Calculated properties

[r²SCAN] In2Sr3N4 (I41/acd, No. 142), no spin: computed VBM–CBM gap = 1.00 eV